RhCl(PF3)2(ads) → Rh(PF3)2(ads) + Cl(ads) on Rh(211) at a Cl precoverage of 5.6 nm⁻² (simulation cell of 1.78 nm² in the surface plane) was studied in RPBE//rev-vdW-DF2 (remark: the saddle has no imaginary mode on a rigid slab), where its energy of the transition state relative to the gas-phase reactant equals -0.14 eV.

Within optB88-vdW//rev-vdW-DF2, the reaction MoOCl4* → MoCl4* + O* on Mo(321) precovered with 7.2 CO per nm² (1.11 nm² cell) (remark: the same calculation in rev-vdW-DF2 missed its lab check on clean surfaces' barriers; the saddle has no imaginary mode on a rigid slab; the layer rearranges into a higher form than its reference, and a lower one may exist; any barrier to entering the layer is left out; further bonds break past the saddle) is found to have an energy of the transition state relative to the gas-phase reactant of -4.46 eV.

Within RPBE//rev-vdW-DF2, the reaction SiH2I2* → SiH2I* + I* on Si-terminated tetragonal WSi2(112) precovered with 5.6 I per nm² (1.24 nm² cell) (remark: the layer has a lower arrangement that the search missed; the surface itself rearranges; the layer rearranges into a higher form than its reference, and a lower one may exist; may include a further rebuilding of the surface) is found to have an energy of the transition state relative to the gas-phase reactant of 3.27 eV and an energy of the transition state less that on the clean surface, both relative to the gas of 2.76 eV.

Si3H8* dissociation into SiH3SiHSiH3* and H* on Si-terminated NbSi2(10-12) with 9.1 preadsorbed Cl atoms per nm² (simulation cell of 1.53 nm² in the surface plane) was studied in rev-vdW-DF2 (remark: this method missed its lab check on clean surfaces' barriers; the layer has a lower arrangement that the search missed; the barrier may be too high, as the path starts above the reactants' lowest state; the surface itself rearranges; the layer rearranges into a higher form than its reference, and a lower one may exist; the search may have missed a lower arrangement of the layer; may include a further rebuilding of the surface), where its energy of the transition state relative to the gas-phase reactant equals 1.63 eV.

the reaction Cu(hfac)(cod)* → Cu(hfac)* + cod* on Al-terminated θ-CuAl2(001) precovered with 3.8 CH3 per nm² (1.83 nm² cell, cod: 1,5-cyclooctadiene, hfac: hexafluoroacetylacetonate) was studied in RPBE//rev-vdW-DF2 (remark: the saddle has no imaginary mode on a rigid slab; the surface itself rearranges; the search may have missed a lower arrangement of the layer; further bonds break past the saddle), where its energy of the transition state relative to the gas-phase reactant equals 0.54 eV.

the elementary step HCOOH* → HCO* + OH* on the Ru(0001) surface precovered by acetylacetonate (2.5 per nm²) (1.59 nm² cell, acac: acetylacetonate) was studied in RPBE//rev-vdW-DF2 (remark: any barrier to entering the layer is left out; the top lies below the separated reactants or products), where its energy of the transition state relative to the gas-phase reactant equals 0.39 eV.

Al(CH3)2Cl* dissociation into Al(CH3)2* and Cl* on Al-terminated RuAl(100) with 16.7 preadsorbed O atoms per nm² (simulation cell of 1.07 nm² in the surface plane) was studied in r²SCAN+rVV10//rev-vdW-DF2 (remark: the same calculation in rev-vdW-DF2 missed its lab check on clean surfaces' barriers; the layer has a lower arrangement that the search missed; the surface itself rearranges; counts from the reactant's rearranged layer; any barrier to entering the layer is left out), where its energy of the transition state relative to the gas-phase reactant equals -2.67 eV.

the reaction Ni(Me-amd)2* → Ni(Me-amd)* + Me-amd* on Ni/Si-terminated NiSi(111) precovered with 2.6 Si per nm² (1.54 nm² cell, Me-amd: N,N'-dimethylacetamidinate) was studied in optB88-vdW//rev-vdW-DF2 (remark: the same calculation in rev-vdW-DF2 missed its lab check on clean surfaces' barriers), where its energy of the transition state relative to the gas-phase reactant equals -4.36 eV and its energy of the transition state less that on the clean surface, both relative to the gas equals 0.40 eV.